Computed values

With r2SCAN, we obtain for Pd2Y3 (#148) a bulk modulus of 71 GPa.